Calculated properties

[DFT (PBEsol)] VCr4Al, (101) slab, approximately 8 Å thick, with Mn on the outermost Cr sites (remark: doubtful): average nearest-neighbour interatomic distance = 2.410 Å, thickness d from the bottommost to the topmost atom = 7.051 Å, nearest-neighbour distance from a substitution site to the rest of the slab = 2.279 Å